{"formula": "GeBi2S2Te2", "sg": "R3m, #160", "xc": "DFT (LDA)", "bulk elastic modulus [GPa]": 46}
{"formula": "ordered Ga0.6Al0.4P0.8As0.2", "sg": "Cm, #8", "xc": "DFT-PBEsol", "bulk elastic modulus [GPa]": 83}
{"formula": "ordered Al0.5In0.5P", "sg": "P-4m2, #115", "xc": "PET-OMat-S (machine-learned potential)", "bulk elastic modulus [GPa]": 71}
{"formula": "Hf2NbZr3Zn6", "sg": "Cmm2, #35", "xc": "SevenNet-0 (machine-learned potential)", "bulk elastic modulus [GPa]": 72}
{"formula": "Mg2SiSe6S", "sg": "R3, #146", "xc": "PBE+D3(BJ)", "bulk elastic modulus [GPa]": 30}
{"formula": "ordered AlAs0.5P0.25Sb0.25", "sg": "Pm, #6", "xc": "DFT-PBE", "bulk elastic modulus [GPa]": 65}
{"formula": "Cd4SO3", "sg": "Pm-3m", "xc": "MACE-MPA-0 (machine-learned potential)", "bulk elastic modulus [GPa]": 115}
{"formula": "PtAgIrAu3", "sg": "P4mm, #99", "xc": "PET-MAD-S 1.6 (machine-learned potential)", "bulk elastic modulus [GPa]": 146}